Calculated properties

monoclinic HfO2 in P21/c, Ba on Hf's site next to N on O's site / HSE06 hybrid DFT / binding energy for EF = Ev + Eg/2 (positive = bound): -0.27 eV / binding energy for n-type limit, EF = Ec (positive = bound): -0.87 eV
quartz (O2Si) in No. 154, (C_O + V_O) complex / HSE06 hybrid DFT (remark: the host may rearrange around C_O–v_O(+4); C_O–v_O(+4) may not be converged) / binding energy for p-type limit, EF = Ev (positive = bound): -2.19 eV
m-O2Zr, (N_O + Ta_Zr) complex / HSE06 hybrid DFT (remark: N_O–Ta_Zr(+8) may not be converged) / binding energy for (N_O-Ta_Zr)^{8+} from N_O^{5+} + Ta_Zr^{1+} + 2 h⁺ (positive = bound): -0.92 eV